Simulation summary

compound  symmetry  method  min. optical phonon freq. at Γ (imag. as negative) [cm⁻¹]
Sr<sub>4</sub>As<sub>2</sub>O  No. 139  LDA  66.39